DFT results

* Ir2MgY2 in No. 71: DFT (r2SCAN) formation energy -0.80 eV per atom
* BGa15N16 in No. 156: r2SCANh volume 10.9 Å³ per atom
* YGaCl in P-3m1: r2SCAN+rVV10 volume 23.9 Å³ per atom
* Ga27As26Te in F-43m: DFT (r2SCAN) volume 23.1 Å³ per atom
* β-Ga2O3 in No. 12: DFT (r2SCAN) density 5.93 g/cm³, energy above competing phases -343 meV/atom, cohesive energy 4.93 eV/atom; vs experiment: density = 5.88 g/cm³ (β, X-ray density), cohesive energy = 4.9031 eV per atom (β, monoclinic, 0 K)
* Ca15MnS16 in Im-3m: hybrid DFT (HSE06) calculated band gap 3.26 eV
* zinc-blende InP in No. 216, interstitial Na atom: the study of a defect (r2SCAN, against HSE06's band edges) defect's formation energy in mid-gap, under the growth that favours it 0.47 eV
* NaLuS2 in R-3m: hybrid DFT (HSE06) calculated least direct gap 4.35 eV, density 4.98 g/cm³, energy above competing phases -166 meV/atom